Relaxed structures from a DFT study of S on C's site at the Si core of the basal 90° Shockley partial in SiC (P63mc)

They can include metastable forms and reference structures, such as a clean host or a free molecule. Learned potentials proposed many of the starting structures, and made any amorphous part.

The defect in the dipole's cell (C447SSi448, charge -2), relaxed in r2SCAN:
896
Lattice="19.5304 -20.1947 -1.4829 17.7455 20.1947 1.5496 0 0 12.3107" pbc="T T T"
C 7.017 -2.982 -0.082
Si 5.341 -2.253 -0.094
C 19.119 -17.966 0.002
Si 20.912 -17.344 -0.01
C 15.697 -15.423 0.021
C 20.992 -15.448 0.006
Si 17.466 -14.803 0.017
Si 22.781 -14.826 0.006
C 17.503 -12.907 0.027
C 22.818 -12.918 0.025
Si 15.736 -12.28 0.031
Si 21.043 -12.285 0.027
Si 26.39 -12.312 0.044
C 10.428 -10.423 0.031
C 15.736 -10.398 0.04
C 21.052 -10.389 0.039
C 26.4 -10.392 0.048
Si 13.96 -9.786 0.041
Si 19.27 -9.76 0.042
Si 24.619 -9.741 0.043
C 8.648 -7.958 0.006
C 24.616 -7.823 0.048
Si 10.419 -7.364 0.039
C 31.827 -5.32 0.049
C 26.386 -5.238 0.05
Si 6.939 -4.856 -0.03
C 33.78 -2.814 0.037
C 13.938 -7.905 0.052
C 19.246 -7.863 0.053
C 29.981 -7.828 0.06
Si 15.691 -7.262 0.057
Si 21.016 -7.228 0.053
Si 26.4 -7.164 0.052
C 10.411 -5.513 0.06
C 15.638 -5.378 0.074
C 20.957 -5.339 0.061
Si 12.136 -4.823 0.079
Si 17.384 -4.727 0.071
Si 22.724 -4.685 0.061
Si 28.187 -4.551 0.06
C 12.081 -2.937 0.121
C 17.263 -2.836 0.085
C 22.581 -2.798 0.073
C 28.199 -2.583 0.064
Si 10.32 -2.409 0.15
Si 15.471 -2.219 0.103
Si 20.763 -2.179 0.075
Si 32.029 -2.132 0.063
Si 26.187 -2.019 0.06
C 15.239 -0.334 0.128
C 20.532 -0.3 0.073
C 25.755 -0.215 0.058
Si 18.743 0.324 0.086
Si 13.418 0.277 0.182
C 9.899 -0.576 0.443
C 8.31 -0.559 1.102
Si 7.893 -2.392 1.443
C 2.945 -0.317 1.436
Si 4.768 0.294 1.381
C 4.946 2.186 1.443
Si 6.784 2.767 1.443
Si 18.254 -17.331 1.544
C 23.663 -15.468 1.54
Si 20.114 -14.811 1.549
Si 7.768 -7.357 1.539
C 7.782 -5.499 1.523
C 4.449 -2.877 1.457
Si 2.728 -2.212 1.467
Si 36.706 0.336 1.546
C 6.823 4.678 1.496
Si 10.433 10.437 1.546
C 15.806 12.309 1.538
C 21.103 12.281 1.537
Si 17.591 12.932 1.535
Si 22.875 12.883 1.537
Si 12.252 12.976 1.54
C 17.656 14.823 1.52
C 22.914 14.761 1.517
Si 14.119 15.488 1.527
Si 19.446 15.452 1.512
C 19.572 17.348 1.486
Si 17.831 17.999 1.498
C 18.337 -15.439 1.553
Si 14.832 -14.782 1.562
C 14.86 -12.895 1.569
C 20.155 -12.911 1.563
C 25.49 -12.941 1.576
Si 13.089 -12.281 1.57
Si 18.383 -12.284 1.567
Si 23.714 -12.291 1.568
C 13.087 -10.411 1.577
C 18.388 -10.394 1.579
C 23.726 -10.384 1.579
Si 11.311 -9.816 1.572
Si 16.611 -9.768 1.581
Si 21.941 -9.75 1.579
Si 27.292 -9.739 1.588
C 11.3 -7.951 1.579
C 16.584 -7.877 1.594
C 21.926 -7.847 1.589
C 27.299 -7.809 1.588
Si 13.05 -7.304 1.592
Si 18.346 -7.243 1.594
Si 23.704 -7.199 1.589
Si 29.084 -7.159 1.594
C 13.015 -5.429 1.614
C 18.286 -5.356 1.606
C 23.661 -5.304 1.593
C 29.103 -5.227 1.588
Si 9.543 -4.921 1.6
Si 14.746 -4.755 1.617
Si 20.043 -4.71 1.603
Si 25.441 -4.624 1.595
Si 30.94 -4.648 1.587
C 14.643 -2.862 1.642
C 19.911 -2.821 1.612
C 31.031 -2.757 1.581
C 25.336 -2.74 1.591
Si 18.108 -2.199 1.623
Si 34.703 -2.179 1.571
Si 23.468 -2.135 1.601
Si 29.234 -2.003 1.613
C 17.893 -0.315 1.63
C 23.162 -0.274 1.598
C 34.917 -0.289 1.562
C 29.682 -0.181 1.58
Si 21.387 0.339 1.607
Si 31.432 0.387 1.576
Si 26.662 0.504 1.596
C 10.507 2.085 1.643
C 15.925 2.203 1.628
C 21.231 2.232 1.599
C 31.602 2.277 1.573
C 26.423 2.384 1.585
Si 12.298 2.768 1.636
Si 17.69 2.838 1.611
Si 22.981 2.871 1.591
Si 33.365 2.88 1.567
Si 28.161 3.002 1.582
C 12.234 4.673 1.595
C 17.607 4.728 1.59
C 22.913 4.76 1.581
C 28.176 4.866 1.578
Si 8.628 5.287 1.558
Si 14.018 5.331 1.59
Si 19.375 5.364 1.583
Si 24.666 5.416 1.579
Si 29.945 5.439 1.577
C 8.637 7.222 1.552
C 13.991 7.24 1.571
C 19.336 7.259 1.57
C 24.64 7.294 1.573
C 29.954 7.315 1.58
Si 12.205 7.864 1.565
Si 17.559 7.879 1.568
Si 22.87 7.887 1.569
Si 28.177 7.908 1.578
C 12.209 9.779 1.551
C 17.551 9.771 1.554
C 22.857 9.763 1.559
Si 15.78 10.408 1.551
Si 21.092 10.393 1.553
Si 26.397 10.371 1.567
C 9.559 -3.09 1.661
Si 12.862 -2.262 1.669
C 12.57 -0.379 1.749
Si 16.09 0.309 1.655
Si 10.702 0.183 1.883
Si 7.493 0.208 2.751
C 5.625 -0.36 2.89
Si 6.939 -4.856 3.048
C 7.017 -2.982 2.996
Si 5.341 -2.253 2.984
Si 2.089 0.324 2.986
C 7.689 2.106 2.972
C 2.253 2.215 3.005
Si 4.063 2.829 2.991
Si 5.933 5.335 3.037
Si 22.078 15.42 3.048
C 16.924 17.362 3.043
C 19.119 -17.966 3.079
Si 20.912 -17.344 3.067
C 15.697 -15.423 3.098
C 20.992 -15.448 3.084
Si 17.465 -14.803 3.094
Si 22.781 -14.825 3.083
C 17.503 -12.907 3.105
C 22.818 -12.917 3.102
Si 15.736 -12.28 3.108
Si 21.043 -12.284 3.104
Si 26.39 -12.309 3.121
C 10.428 -10.423 3.109
C 15.736 -10.398 3.118
C 21.053 -10.388 3.116
C 26.401 -10.389 3.124
Si 13.96 -9.786 3.119
Si 19.27 -9.759 3.119
Si 24.62 -9.739 3.12
C 8.648 -7.958 3.084
C 13.938 -7.905 3.13
C 19.247 -7.863 3.13
C 24.617 -7.822 3.126
C 29.978 -7.82 3.131
Si 10.419 -7.364 3.116
Si 15.691 -7.262 3.135
Si 21.018 -7.226 3.129
Si 26.4 -7.161 3.128
C 10.411 -5.513 3.137
C 20.961 -5.337 3.138
C 31.826 -5.318 3.124
C 26.386 -5.244 3.129
Si 17.383 -4.728 3.148
Si 22.73 -4.681 3.134
Si 28.185 -4.546 3.126
C 22.602 -2.795 3.137
C 33.767 -2.811 3.108
C 28.176 -2.584 3.122
Si 20.776 -2.179 3.145
Si 31.998 -2.134 3.113
Si 26.199 -2.03 3.129
C 20.538 -0.301 3.147
C 32.285 -0.259 3.108
C 25.764 -0.218 3.131
Si 24.017 0.364 3.135
Si 34.062 0.351 3.101
Si 28.773 0.53 3.113
C 18.589 2.217 3.149
C 34.223 2.242 3.102
C 23.849 2.259 3.129
C 29.012 2.402 3.115
Si 9.542 2.692 3.136
Si 20.347 2.851 3.137
Si 25.57 2.946 3.124
Si 30.761 2.932 3.111
C 9.528 4.628 3.114
C 14.93 4.711 3.133
C 20.267 4.739 3.123
C 25.541 4.823 3.118
C 30.818 4.815 3.114
Si 11.319 5.297 3.125
Si 16.705 5.353 3.126
Si 22.029 5.377 3.119
Si 27.298 5.453 3.117
C 11.31 7.222 3.105
C 16.669 7.253 3.109
C 21.992 7.266 3.109
C 27.292 7.321 3.117
Si 9.531 7.867 3.092
Si 14.885 7.873 3.107
Si 20.22 7.88 3.106
Si 25.519 7.901 3.112
C 9.538 9.792 3.082
C 14.884 9.772 3.092
C 20.208 9.766 3.094
C 25.51 9.767 3.105
Si 13.109 10.418 3.089
Si 18.441 10.402 3.091
Si 23.74 10.379 3.096
C 13.134 12.328 3.078
C 18.462 12.298 3.076
C 23.741 12.255 3.081
Si 14.928 12.945 3.076
Si 20.24 12.916 3.073
C 14.99 14.839 3.065
C 20.298 14.805 3.054
Si 16.793 15.467 3.058
C 15.637 -5.378 3.152
Si 12.136 -4.823 3.156
C 12.081 -2.938 3.199
C 17.26 -2.836 3.161
Si 10.32 -2.409 3.227
Si 15.47 -2.219 3.181
C 15.239 -0.334 3.205
Si 18.746 0.324 3.162
C 13.237 2.171 3.185
Si 15.01 2.818 3.164
Si 13.418 0.277 3.259
C 9.899 -0.576 3.521
C 8.31 -0.559 4.18
C 4.449 -2.877 4.535
Si 7.893 -2.392 4.521
Si 2.728 -2.212 4.545
C 2.945 -0.317 4.514
Si 4.769 0.294 4.458
C 4.946 2.186 4.52
Si 6.784 2.766 4.521
Si 18.255 -17.33 4.621
C 23.663 -15.468 4.617
C 18.337 -15.438 4.631
Si 14.832 -14.781 4.639
Si 20.115 -14.811 4.626
C 14.859 -12.895 4.646
C 20.155 -12.91 4.64
Si 13.089 -12.282 4.648
Si 18.383 -12.283 4.645
Si 23.714 -12.291 4.645
Si 7.768 -7.357 4.617
C 7.782 -5.499 4.601
Si 34.703 -2.179 4.638
Si 29.234 -2.004 4.625
C 34.917 -0.289 4.635
C 29.681 -0.182 4.646
Si 36.707 0.336 4.622
Si 31.432 0.386 4.643
C 31.602 2.277 4.648
Si 33.365 2.88 4.642
C 6.823 4.678 4.574
Si 8.628 5.287 4.636
C 8.636 7.222 4.629
C 13.99 7.241 4.648
C 19.336 7.258 4.647
Si 12.204 7.866 4.642
Si 17.559 7.879 4.646
Si 22.87 7.887 4.646
C 12.208 9.78 4.628
C 17.552 9.771 4.632
C 22.857 9.763 4.636
Si 10.432 10.444 4.62
Si 15.78 10.407 4.629
Si 21.092 10.393 4.631
Si 26.397 10.371 4.644
C 15.807 12.308 4.616
C 21.103 12.281 4.615
Si 17.592 12.931 4.612
Si 22.875 12.883 4.615
Si 12.249 12.979 4.614
C 17.656 14.822 4.598
C 22.914 14.761 4.594
Si 14.114 15.49 4.602
Si 19.447 15.452 4.589
C 19.574 17.348 4.564
Si 17.835 17.998 4.575
C 18.031 19.893 4.562
C 25.49 -12.941 4.653
C 13.087 -10.411 4.655
C 18.388 -10.393 4.656
C 23.726 -10.384 4.656
Si 11.311 -9.816 4.65
Si 16.61 -9.768 4.659
Si 21.941 -9.75 4.657
Si 27.293 -9.739 4.665
C 11.3 -7.951 4.656
C 16.584 -7.877 4.671
C 21.926 -7.847 4.666
C 27.299 -7.809 4.667
Si 13.05 -7.304 4.67
Si 18.346 -7.243 4.671
Si 23.704 -7.199 4.665
Si 29.084 -7.159 4.666
C 13.015 -5.429 4.691
C 18.286 -5.356 4.683
C 23.661 -5.304 4.671
C 29.103 -5.227 4.665
Si 9.543 -4.922 4.678
Si 14.746 -4.755 4.695
Si 20.043 -4.71 4.678
Si 25.441 -4.624 4.665
Si 30.94 -4.648 4.658
C 9.559 -3.09 4.739
C 14.643 -2.862 4.719
C 19.911 -2.821 4.682
C 31.031 -2.757 4.65
C 25.337 -2.74 4.671
Si 12.862 -2.262 4.746
Si 18.108 -2.199 4.696
Si 23.468 -2.135 4.672
C 17.893 -0.315 4.705
C 23.162 -0.274 4.675
Si 16.09 0.309 4.731
Si 21.387 0.339 4.682
Si 26.662 0.504 4.665
C 10.507 2.085 4.721
C 15.925 2.203 4.705
C 21.231 2.232 4.676
C 26.423 2.384 4.662
Si 12.298 2.768 4.713
Si 17.69 2.838 4.687
Si 22.981 2.871 4.667
Si 28.161 3.002 4.651
C 12.234 4.673 4.672
C 17.607 4.728 4.667
C 22.913 4.76 4.659
C 28.176 4.866 4.654
Si 14.018 5.331 4.668
Si 19.376 5.364 4.66
Si 24.666 5.416 4.657
Si 29.945 5.438 4.653
C 24.64 7.294 4.651
C 29.954 7.315 4.658
Si 28.177 7.908 4.657
C 12.57 -0.379 4.826
Si 10.701 0.184 4.961
Si 7.493 0.209 5.829
C 5.625 -0.36 5.968
C 7.689 2.106 6.05
Si 20.912 -17.344 6.145
Si 6.939 -4.856 6.125
C 7.017 -2.982 6.074
Si 5.341 -2.253 6.062
Si 2.087 0.324 6.064
C 2.253 2.215 6.083
Si 4.062 2.829 6.068
Si 5.933 5.335 6.114
C 14.99 14.839 6.14
C 20.298 14.805 6.132
Si 22.078 15.42 6.126
Si 16.793 15.467 6.134
C 16.924 17.362 6.117
C 19.119 -17.966 6.157
C 15.698 -15.421 6.176
C 20.992 -15.448 6.161
Si 17.467 -14.802 6.172
Si 22.782 -14.826 6.16
C 17.503 -12.906 6.182
C 22.818 -12.918 6.179
Si 15.735 -12.281 6.186
Si 21.043 -12.285 6.181
Si 26.39 -12.312 6.198
C 10.428 -10.424 6.187
C 15.736 -10.399 6.196
C 21.052 -10.389 6.193
C 26.4 -10.392 6.2
Si 13.96 -9.786 6.196
Si 19.27 -9.76 6.196
Si 24.619 -9.741 6.197
C 8.648 -7.958 6.162
C 13.938 -7.905 6.207
C 19.246 -7.863 6.208
C 24.616 -7.823 6.204
C 29.981 -7.828 6.202
Si 10.419 -7.364 6.194
Si 15.691 -7.262 6.212
Si 21.016 -7.228 6.206
Si 26.4 -7.164 6.203
C 10.411 -5.513 6.215
C 15.638 -5.378 6.229
C 20.957 -5.339 6.215
C 31.827 -5.32 6.199
C 26.386 -5.238 6.208
Si 12.136 -4.823 6.234
Si 17.384 -4.727 6.226
Si 22.724 -4.685 6.207
Si 28.187 -4.551 6.193
C 17.263 -2.836 6.238
C 22.582 -2.798 6.202
C 33.78 -2.814 6.179
C 28.199 -2.583 6.181
Si 20.763 -2.179 6.216
Si 32.029 -2.132 6.163
Si 26.187 -2.019 6.2
C 20.532 -0.3 6.222
C 32.293 -0.257 6.18
C 25.756 -0.215 6.205
Si 18.743 0.324 6.237
Si 24.009 0.368 6.21
Si 34.068 0.353 6.174
Si 28.767 0.543 6.162
C 18.587 2.218 6.226
C 34.224 2.244 6.179
C 23.847 2.261 6.208
C 29.012 2.406 6.188
Si 9.542 2.692 6.214
Si 15.01 2.818 6.241
Si 20.344 2.852 6.213
Si 25.57 2.944 6.2
Si 30.762 2.934 6.185
C 9.528 4.628 6.191
C 14.93 4.711 6.211
C 20.266 4.74 6.2
C 25.541 4.821 6.197
C 30.818 4.816 6.191
Si 11.319 5.297 6.202
Si 16.706 5.353 6.203
Si 22.028 5.379 6.195
Si 27.3 5.447 6.195
C 11.31 7.222 6.183
C 16.669 7.253 6.187
C 21.992 7.267 6.186
C 27.293 7.318 6.196
Si 9.531 7.867 6.168
Si 14.885 7.873 6.185
Si 20.22 7.881 6.184
Si 25.519 7.9 6.19
C 9.538 9.792 6.158
C 14.884 9.772 6.17
C 20.208 9.766 6.172
C 25.511 9.766 6.183
Si 13.109 10.418 6.165
Si 18.441 10.402 6.168
Si 23.74 10.379 6.174
C 13.134 12.328 6.154
C 18.462 12.298 6.154
C 23.741 12.255 6.158
Si 14.928 12.945 6.152
Si 20.24 12.916 6.15
C 12.081 -2.938 6.277
Si 10.32 -2.41 6.305
Si 15.471 -2.219 6.258
C 15.24 -0.334 6.282
Si 13.418 0.277 6.337
C 13.237 2.171 6.263
C 9.899 -0.576 6.599
C 8.311 -0.559 7.257
Si 29.405 -1.932 7.5
Si 4.769 0.294 7.536
C 4.448 -2.877 7.613
Si 7.894 -2.392 7.598
Si 2.727 -2.212 7.623
C 2.945 -0.317 7.591
C 4.946 2.186 7.598
Si 6.784 2.766 7.599
C 19.572 17.348 7.642
C 18.029 19.893 7.64
Si 18.256 -17.331 7.7
C 23.663 -15.468 7.695
C 18.338 -15.438 7.708
Si 14.83 -14.785 7.717
Si 20.115 -14.811 7.704
C 14.858 -12.898 7.724
C 20.155 -12.91 7.718
C 25.49 -12.942 7.731
Si 13.088 -12.283 7.726
Si 18.384 -12.283 7.722
Si 23.713 -12.293 7.722
C 13.087 -10.412 7.732
C 18.388 -10.393 7.733
C 23.725 -10.386 7.732
Si 11.311 -9.816 7.728
Si 16.61 -9.768 7.737
Si 21.939 -9.753 7.734
Si 27.291 -9.748 7.741
C 11.3 -7.951 7.734
C 16.584 -7.877 7.749
C 21.923 -7.849 7.744
C 27.297 -7.818 7.743
Si 7.769 -7.357 7.695
Si 13.051 -7.304 7.748
Si 18.346 -7.243 7.749
Si 23.698 -7.205 7.742
Si 29.09 -7.193 7.736
C 7.782 -5.499 7.678
C 23.654 -5.31 7.749
C 29.108 -5.25 7.732
Si 30.952 -4.66 7.735
Si 25.426 -4.636 7.737
C 31.07 -2.766 7.714
C 25.281 -2.746 7.724
Si 34.699 -2.177 7.719
Si 23.411 -2.133 7.734
C 34.914 -0.288 7.714
C 29.707 -0.153 7.697
Si 36.706 0.337 7.7
Si 31.455 0.404 7.715
Si 26.66 0.495 7.73
C 31.606 2.285 7.724
C 26.423 2.376 7.74
Si 22.974 2.878 7.742
Si 33.37 2.885 7.72
Si 28.162 2.988 7.733
C 6.823 4.678 7.651
C 12.234 4.673 7.75
C 17.607 4.728 7.745
C 22.911 4.764 7.735
C 28.178 4.855 7.734
Si 8.628 5.287 7.713
Si 14.018 5.331 7.745
Si 19.375 5.364 7.738
Si 24.665 5.416 7.734
Si 29.944 5.435 7.731
C 8.637 7.222 7.707
C 13.991 7.24 7.726
C 19.336 7.259 7.725
C 24.64 7.294 7.729
C 29.954 7.312 7.736
Si 12.205 7.864 7.72
Si 17.559 7.879 7.723
Si 22.87 7.887 7.724
Si 28.177 7.907 7.735
C 12.209 9.779 7.705
C 17.551 9.771 7.71
C 22.856 9.762 7.714
Si 10.433 10.437 7.695
Si 15.78 10.408 7.706
Si 21.092 10.393 7.708
Si 26.397 10.37 7.722
C 15.806 12.309 7.693
C 21.103 12.281 7.692
Si 17.591 12.932 7.69
Si 22.875 12.883 7.693
Si 12.252 12.976 7.689
C 17.655 14.823 7.675
C 22.914 14.76 7.672
Si 14.119 15.488 7.676
Si 19.446 15.452 7.667
Si 17.831 17.999 7.652
C 13.015 -5.429 7.769
C 18.286 -5.356 7.761
Si 9.543 -4.921 7.755
Si 14.747 -4.755 7.772
Si 20.042 -4.71 7.756
C 9.559 -3.09 7.816
C 14.644 -2.861 7.797
C 19.912 -2.819 7.761
Si 12.862 -2.262 7.824
Si 18.108 -2.199 7.775
C 17.893 -0.315 7.783
C 23.147 -0.269 7.75
Si 16.09 0.309 7.809
Si 21.374 0.343 7.757
C 10.507 2.085 7.798
C 15.925 2.203 7.783
C 21.226 2.235 7.753
Si 12.299 2.768 7.791
Si 17.689 2.838 7.765
C 12.571 -0.379 7.904
Si 10.702 0.183 8.039
Si 7.493 0.209 8.907
C 5.625 -0.36 9.046
Si 5.341 -2.253 9.139
Si 2.087 0.324 9.141
C 7.689 2.107 9.128
Si 4.062 2.829 9.146
C 19.119 -17.966 9.235
Si 20.912 -17.344 9.223
C 20.992 -15.448 9.239
Si 17.467 -14.802 9.25
Si 22.782 -14.826 9.238
C 8.648 -7.958 9.239
Si 6.939 -4.856 9.203
C 7.017 -2.982 9.151
C 2.253 2.215 9.161
Si 5.933 5.334 9.192
Si 9.531 7.865 9.246
C 9.539 9.79 9.236
C 14.884 9.773 9.248
C 20.208 9.766 9.249
Si 13.109 10.417 9.243
Si 18.441 10.402 9.246
C 13.133 12.329 9.232
C 18.462 12.298 9.231
C 23.741 12.255 9.236
Si 14.928 12.946 9.23
Si 20.24 12.916 9.228
C 14.989 14.841 9.219
C 20.297 14.806 9.21
Si 22.078 15.42 9.203
Si 16.793 15.468 9.212
C 16.92 17.363 9.197
C 15.698 -15.421 9.254
C 17.503 -12.907 9.26
C 22.818 -12.918 9.258
Si 15.735 -12.281 9.264
Si 21.043 -12.285 9.259
Si 26.389 -12.313 9.276
C 10.428 -10.424 9.264
C 15.736 -10.399 9.273
C 21.052 -10.389 9.271
C 26.399 -10.393 9.279
Si 13.96 -9.786 9.274
Si 19.27 -9.76 9.274
Si 24.615 -9.749 9.275
C 13.938 -7.905 9.285
C 19.246 -7.864 9.286
C 24.606 -7.834 9.281
C 29.98 -7.828 9.287
Si 10.419 -7.364 9.272
Si 15.691 -7.262 9.29
Si 21.015 -7.228 9.285
Si 26.385 -7.2 9.283
C 10.411 -5.513 9.293
C 15.638 -5.378 9.307
C 20.956 -5.339 9.293
C 26.365 -5.27 9.285
C 31.827 -5.314 9.279
Si 12.137 -4.823 9.312
Si 28.18 -4.794 9.282
Si 17.384 -4.727 9.304
Si 22.721 -4.686 9.29
C 17.263 -2.836 9.316
C 22.584 -2.796 9.293
C 33.767 -2.809 9.264
S 28.14 -2.498 9.276
Si 15.471 -2.219 9.336
Si 20.761 -2.178 9.301
Si 32.01 -2.121 9.269
Si 25.84 -1.955 9.287
C 20.531 -0.298 9.303
C 25.716 -0.167 9.287
C 32.282 -0.25 9.264
Si 18.741 0.325 9.317
Si 23.971 0.397 9.291
Si 34.067 0.354 9.256
Si 28.762 0.488 9.269
C 13.237 2.171 9.341
C 18.587 2.218 9.305
C 34.223 2.244 9.258
C 23.835 2.277 9.284
C 29.007 2.367 9.271
Si 9.542 2.692 9.291
Si 15.01 2.818 9.319
Si 20.343 2.853 9.292
Si 25.569 2.941 9.279
Si 30.759 2.923 9.267
C 9.528 4.628 9.269
C 14.93 4.711 9.289
C 20.266 4.741 9.279
C 25.54 4.819 9.273
C 30.813 4.807 9.269
Si 11.319 5.297 9.28
Si 16.706 5.353 9.281
Si 22.028 5.379 9.274
Si 27.299 5.446 9.272
C 11.311 7.222 9.261
C 16.669 7.253 9.265
C 21.992 7.267 9.264
C 27.292 7.317 9.272
Si 14.885 7.872 9.262
Si 20.22 7.881 9.262
Si 25.519 7.899 9.267
C 25.511 9.766 9.261
Si 23.74 10.379 9.251
C 12.081 -2.938 9.354
Si 10.32 -2.409 9.383
C 15.24 -0.334 9.36
Si 13.418 0.277 9.415
C 9.899 -0.576 9.676
C 8.31 -0.559 10.335
Si 4.768 0.294 10.614
C 4.448 -2.877 10.69
Si 7.893 -2.392 10.676
Si 2.727 -2.212 10.7
C 2.945 -0.317 10.669
C 4.946 2.186 10.676
Si 6.784 2.766 10.676
C 6.823 4.678 10.729
C 22.914 14.76 10.75
Si 19.446 15.452 10.745
C 19.572 17.349 10.719
Si 17.831 17.999 10.73
C 18.029 19.893 10.718
Si 18.255 -17.331 10.778
C 23.663 -15.468 10.773
C 18.337 -15.438 10.786
Si 14.833 -14.781 10.795
Si 20.115 -14.811 10.782
C 14.859 -12.895 10.802
C 20.155 -12.91 10.796
C 25.49 -12.942 10.809
Si 13.089 -12.282 10.803
Si 18.383 -12.284 10.8
Si 23.713 -12.293 10.802
C 13.087 -10.411 10.81
C 18.388 -10.394 10.811
C 23.725 -10.386 10.813
Si 11.311 -9.816 10.805
Si 16.61 -9.768 10.814
Si 21.939 -9.753 10.813
Si 27.291 -9.748 10.823
C 11.3 -7.951 10.811
C 16.584 -7.877 10.826
C 21.923 -7.849 10.822
C 27.297 -7.818 10.823
Si 7.768 -7.357 10.772
Si 13.051 -7.304 10.825
Si 18.346 -7.243 10.827
Si 23.698 -7.205 10.824
Si 29.09 -7.194 10.835
C 7.782 -5.499 10.756
C 13.015 -5.429 10.847
C 18.286 -5.356 10.839
C 23.653 -5.31 10.826
C 29.108 -5.25 10.832
Si 9.543 -4.921 10.833
Si 20.042 -4.71 10.836
Si 30.952 -4.66 10.822
Si 25.425 -4.636 10.834
C 19.912 -2.819 10.843
C 31.068 -2.766 10.828
C 25.28 -2.746 10.85
Si 34.699 -2.177 10.801
Si 23.41 -2.133 10.85
C 23.146 -0.269 10.834
C 34.914 -0.288 10.793
C 29.708 -0.153 10.84
Si 21.373 0.343 10.842
Si 36.706 0.337 10.779
Si 31.456 0.404 10.814
Si 26.66 0.494 10.843
C 21.226 2.235 10.833
C 31.606 2.285 10.807
C 26.423 2.376 10.818
Si 17.689 2.838 10.844
Si 22.974 2.878 10.827
Si 33.37 2.885 10.8
Si 28.162 2.989 10.812
C 12.234 4.673 10.827
C 17.607 4.728 10.823
C 22.911 4.764 10.816
C 28.178 4.855 10.808
Si 8.628 5.286 10.791
Si 14.018 5.331 10.823
Si 19.375 5.365 10.816
Si 24.665 5.416 10.812
Si 29.944 5.435 10.809
C 8.637 7.222 10.785
C 13.991 7.24 10.804
C 19.336 7.259 10.803
C 24.64 7.294 10.806
C 29.954 7.312 10.813
Si 12.205 7.864 10.798
Si 17.559 7.879 10.801
Si 22.87 7.887 10.802
Si 28.177 7.907 10.811
C 12.209 9.778 10.783
C 17.551 9.771 10.787
C 22.856 9.762 10.792
Si 10.434 10.434 10.776
Si 15.78 10.408 10.784
Si 21.092 10.393 10.786
Si 26.397 10.37 10.8
C 15.805 12.309 10.771
C 21.103 12.281 10.77
Si 17.591 12.932 10.768
Si 22.875 12.883 10.77
Si 12.252 12.975 10.77
C 17.655 14.824 10.753
Si 14.119 15.492 10.757
Si 14.747 -4.755 10.85
C 9.559 -3.09 10.894
C 14.644 -2.861 10.875
Si 12.862 -2.262 10.902
Si 18.108 -2.199 10.855
C 17.893 -0.315 10.862
Si 16.09 0.309 10.888
C 10.507 2.085 10.876
C 15.925 2.203 10.861
Si 12.299 2.768 10.869
Si 29.403 -1.932 11.047
C 12.57 -0.379 10.982
Si 10.702 0.184 11.116
Si 7.493 0.209 11.984
C 5.625 -0.36 12.123
Si 2.087 0.324 12.219
C 7.689 2.106 12.205
C 2.253 2.215 12.238
Si 4.062 2.828 12.223
C 32.293 -0.257 12.348
Si 34.069 0.353 12.338
C 34.224 2.244 12.336
Si 30.762 2.934 12.349
C 9.528 4.628 12.347
C 30.818 4.816 12.347
Si 5.933 5.334 12.27
Si 27.3 5.448 12.349
C 11.311 7.222 12.338
C 16.669 7.253 12.342
C 21.992 7.267 12.343
C 27.293 7.318 12.349
Si 9.531 7.865 12.325
Si 14.885 7.873 12.34
Si 20.22 7.881 12.34
Si 25.519 7.899 12.344
C 9.539 9.79 12.315
C 14.884 9.773 12.325
C 20.208 9.766 12.327
C 25.511 9.766 12.338
Si 13.108 10.417 12.321
Si 18.441 10.402 12.324
Si 23.74 10.379 12.329
C 13.133 12.329 12.31
C 18.462 12.298 12.309
C 23.741 12.255 12.314
Si 14.928 12.946 12.308
Si 20.24 12.916 12.306
C 14.989 14.841 12.297
C 20.297 14.806 12.287
Si 22.078 15.42 12.281
Si 16.793 15.468 12.29
C 16.92 17.363 12.274
Si 24.008 0.368 12.371
Si 28.767 0.543 12.374
C 13.237 2.171 12.419
C 18.587 2.218 12.383
C 23.847 2.261 12.361
C 29.012 2.406 12.354
Si 9.542 2.692 12.369
Si 15.01 2.818 12.397
Si 20.344 2.852 12.372
Si 25.57 2.944 12.357
C 14.93 4.711 12.367
C 20.266 4.74 12.357
C 25.541 4.821 12.35
Si 11.319 5.297 12.358
Si 16.706 5.353 12.359
Si 22.028 5.379 12.353
C 18.029 19.893 13.796
